Calculated properties

N12 predicts that HgPbS2 (space group P-4m2) (remark: doubtful: the cell is unstable against strain in DFT) has an elastic stiffness coefficient c<sub>11</sub> of 58.16 GPa, an elastic stiffness coefficient c<sub>12</sub> of 32.75 GPa, an elastic stiffness coefficient c<sub>13</sub> of 41.56 GPa, an elastic stiffness coefficient c<sub>33</sub> of 55.94 GPa and an elastic stiffness coefficient c<sub>44</sub> of -15.40 GPa.